Calculated properties

formula; system; method; remark; result
the reaction SiCl3* → SiCl2* + Cl* on Si-terminated TaSi2(10-12); -; harmonic transition-state theory on rev-vdW-DF2; this method missed its lab check on barriers; "log10(kf/s⁻¹) at 200 °C 10.4; log10(kf/s⁻¹) at 300 °C 10.8; log10(kf/s⁻¹) at 400 °C 11.1; log10 of the reverse reaction rate per site in s⁻¹ at unit coverages and 300 °C 8.5"
the reaction CH3CH2CH2* → CH3CHCH2* + H* on Ru(0001); -; harmonic transition-state theory on optB88-vdW//rev-vdW-DF2; the same calculation in rev-vdW-DF2 missed its lab check on barriers; "log10(kf/s⁻¹) at 200 °C 11.8; log10(kf/s⁻¹) at 300 °C 12.0; log10(kf/s⁻¹) at 400 °C 12.1; log10 of the reverse reaction rate per site in s⁻¹ at unit coverages and 300 °C 7.3"
reaction CoCp(CO)2* → Co(CO)2* + (Cp)* on Co/Si-terminated CoSi2(110); -; harmonic transition-state theory on rev-vdW-DF2; "this method missed its lab check on barriers; it probably has a faster way to split"; "log10(kf/s⁻¹) at 200 °C 10.1; log10(kf/s⁻¹) at 300 °C 10.8; log10(kf/s⁻¹) at 400 °C 11.2; log10 of the reverse reaction rate per site in s⁻¹ at unit coverages and 300 °C 5.9; log10 γ at 300 °C, γ = reaction probability per gas-surface collision 0.0"
the reaction Si3H8* + Br* → SiH3SiH2SiH2* + HBr* on Si-terminated C49-TiSi2(021) (axes a < c < b); -; harmonic transition-state theory on r2SCAN+rVV10//rev-vdW-DF2; "the same calculation in rev-vdW-DF2 missed its lab check on barriers; an adsorbate has partly split"; "log10 of the forward rate coefficient in s⁻¹ per surface site at 200 °C, for unit coverages of the reactants -1.4; log10 of the forward rate coefficient in s⁻¹ per surface site at 300 °C, for unit coverages of the reactants 1.3; log10 of the forward rate coefficient in s⁻¹ per surface site at 400 °C, for unit coverages of the reactants 3.1"
the reaction MoO2Cl2* → MoO2Cl* + Cl* on Mo(110) precovered with 10.7 Si per nm²; 1.12 nm² cell; harmonic transition-state theory on optB88-vdW//rev-vdW-DF2; "the same calculation in rev-vdW-DF2 missed its lab check on clean surfaces' barriers; an adsorbed state may be short-lived; may be too fast, as any rise to the separated fragments isn't counted"; "log10(kf/s⁻¹) at 200 °C 9.8; log10(kf/s⁻¹) at 300 °C 10.3; log10(kf/s⁻¹) at 400 °C 10.7"
elementary step Rh(C2H5)F2* → RhF2* + C2H5* on RhAl(110) with mixed Al/Rh termination; -; harmonic transition-state theory on optB88-vdW//rev-vdW-DF2; the same calculation in rev-vdW-DF2 missed its lab check on barriers; "log10(kf/s⁻¹) at 200 °C 0.3; log10(kf/s⁻¹) at 300 °C 2.4; log10(kf/s⁻¹) at 400 °C 3.8; log10 of the reverse reaction rate per site in s⁻¹ at unit coverages and 300 °C 5.8"
the reaction CH2NCH2* → CH2N* + CH2* on N/Ti-terminated TiN(100); -; harmonic transition-state theory on optB88-vdW//rev-vdW-DF2; the same calculation in rev-vdW-DF2 missed its lab check on barriers; "log10(kf/s⁻¹) at 200 °C -3.8; log10(kf/s⁻¹) at 300 °C -0.6; log10(kf/s⁻¹) at 400 °C 1.6; log10 of the reverse reaction rate per site in s⁻¹ at unit coverages and 300 °C 6.8"
dissociation of adsorbed WOBr3 into adsorbed WOBr2 and Br on W(110); -; harmonic transition-state theory on optB88-vdW//rev-vdW-DF2; "the same calculation in rev-vdW-DF2 missed its lab check on barriers; a bond is so stretched that an adsorbate may be little more than its pieces; the barrier may be too low, as DFT didn't follow the whole path; the path may not begin at the reactant's pose; DFT didn't follow the whole path"; "log10(kf/s⁻¹) at 200 °C 11.2; log10(kf/s⁻¹) at 300 °C 11.4; log10(kf/s⁻¹) at 400 °C 11.6"
dissociation of adsorbed SiH2 into adsorbed SiH and H on Co(0001); -; harmonic transition-state theory on optB88-vdW//rev-vdW-DF2; "the same calculation in rev-vdW-DF2 missed its lab check on barriers; no saddle was found on the path"; "log10(kf/s⁻¹) at 200 °C 9.3; log10(kf/s⁻¹) at 300 °C 10.2; log10(kf/s⁻¹) at 400 °C 10.8; log10 of the reverse reaction rate per site in s⁻¹ at unit coverages and 300 °C 8.5"
MoOCl2(ads) → MoCl2(ads) + O(ads) on hexagonal MoSi2(10-11) (Si termination); -; harmonic transition-state theory on optB88-vdW//rev-vdW-DF2; the same calculation in rev-vdW-DF2 missed its lab check on barriers; "log10(kf/s⁻¹) at 200 °C 0.0; log10(kf/s⁻¹) at 300 °C 2.3; log10(kf/s⁻¹) at 400 °C 3.9"
SiH2CH3(ads) → CH3(ads) + SiH2(ads) on ScSi(010) (Sc/Si termination, cell axes c < a < b); -; harmonic transition-state theory on RPBE//rev-vdW-DF2; the program warned about an electronic state; "log10(kf/s⁻¹) at 200 °C 2.2; log10(kf/s⁻¹) at 300 °C 3.8; log10(kf/s⁻¹) at 400 °C 5.0; log10 of the reverse reaction rate per site in s⁻¹ at unit coverages and 300 °C 5.3"
Si(CH3)2(CHCH2)(a) → Si(CH3)2(a) + CH2CH(a) on the copper (111) surface; -; harmonic transition-state theory on RPBE//rev-vdW-DF2; -; "log10(kf/s⁻¹) at 200 °C 3.9; log10(kf/s⁻¹) at 300 °C 5.5; log10(kf/s⁻¹) at 400 °C 6.7; log10 of the reverse reaction rate per site in s⁻¹ at unit coverages and 300 °C 11.9"